Calculated properties

[r2SCAN] 4H-SiC, O-B pair (O(i)–B(C)), 4H polytype, charge -1, Cs symmetry, local vibrational mode: the highest of 2, shared by the defect's O and B: change in harmonic wavenumber when the defect's boron-11 atom is replaced by boron-10 = 17.9 cm^-1, harmonic ¹⁶O → ¹⁸O isotope shift for the defect O atom = -43.9 cm^-1, harmonic frequency shift on substituting ³⁰Si for ²⁸Si at a neighboring site 1.58 Å from the defect O atom = -2.8 cm^-1
[r2SCAN] diamond cubic Si, N-Ge pair (N(i)–Ge(Si)), charge +1, Cs symmetry, local vibrational mode: the 2nd highest of 2: harmonic ¹⁴N → ¹⁵N isotope shift for the defect N atom = -21.6 cm^-1